{"compound": "CdRb2FCl3", "space_group": "Immm", "method": "HSE06", "calculated largest energy gap near the Fermi level [eV]": 4.938, "calculated energy gap between occupied and unoccupied states [eV]": 4.938}
{"compound": "Cd4HgS3Te2", "space_group": "Cm", "system": "neutral Cd vacancy (next to 3 S and 1 Te), 30-atom cell, from the pure elements", "method": "PBEsol+D3", "remark": "doubtful: it includes the strain energy of another functional's geometry", "energy of formation [eV]": 3.38}
{"compound": "Al3GaCu4Y2", "space_group": "P-4m2", "system": "neutral antisite aluminum on the yttrium sublattice (Al_Y), 30 atoms per supercell, pure elements as reference", "method": "HSE06", "remark": "doubtful: it includes the strain energy of another functional's geometry", "energy of formation [eV]": 3.09}
{"compound": "Sr6GeN2", "space_group": "C2/m", "method": "PBEsol", "density of states within about 0.2 eV of the Fermi energy [states/eV per atom]": 0.566, "isotropic shear modulus μ (Hill approximation) [GPa]": 17.77, "Young's modulus (Voigt–Reuss–Hill average) [GPa]": 44.89, "Poisson's ratio from the Hill-averaged bulk and shear moduli": 0.263, "speed of sound (longitudinal, polycrystalline) [km s⁻¹]": 3.825, "aggregate shear-wave velocity VS [km s⁻¹]": 2.169}
{"compound": "(100)-oriented AcBr2I surface", "space_group": "Cmcm", "system": "d_slab = 9.6 Å", "method": "HSE06", "calculated E_gap [eV]": 3.90}
{"compound": "(110)-oriented Zn4Cr surface", "space_group": "I4/m", "system": "d_slab = 12.6 Å", "method": "PBEsol", "density of states within about 0.2 eV of the Fermi energy [states/eV per atom]": 0.392, "spin polarization near the Fermi level [%]": -13.05, "largest local magnetic moment (spin contribution) [μB]": 3.230}
{"compound": "(100)-oriented HgPdCs2Cl6 surface", "space_group": "I4/mmm", "system": "d_slab = 3.7 Å", "method": "HSE06", "E_vac − E_VBM [eV]": 6.55}
{"compound": "AuRh2Mg8", "space_group": "P-1", "system": "neutral nitrogen interstitial defect (N_i), 33 atoms/cell", "method": "r2SCAN", "density of states within about 0.4 eV of the Fermi energy [states/eV per atom]": 0.316}
{"compound": "PtCoIr2", "space_group": "R3m", "method": "HISS", "magnetic moment [μB per atom]": 0.66}
{"compound": "InScY6N8", "space_group": "P2/m", "system": "substitutional oxygen impurity at the nitrogen site (O_N) (site 3 of 4), 1 out of 16", "method": "SevenNet-l3i5 (machine-learned potential)", "substitution energy [eV]": -3.02}
{"compound": "RhCo3Y2", "space_group": "R-3m", "method": "r2SCAN", "remark": "not the ground state; doubtful", "ΔEf [eV/atom]": -0.34}
{"compound": "CoTi3Si2", "space_group": "Pnnm", "method": "r2SCAN", "density of states within about 0.4 eV of the Fermi energy [states/eV per atom]": 0.721}